[HSE06] CsInH4 (R3m): calculated bandgap = 5.53 eV